When NaLi$_2$Rh$_3$Se$_6$ [R$\bar{3}$] is calculated with TPSS, the hole mass (harmonic mean over directions) is 1.507 m_e.
We ran HSE on CaAgTeF [P4/nmm] and found that its energy of formation is -2.0 eV/atom.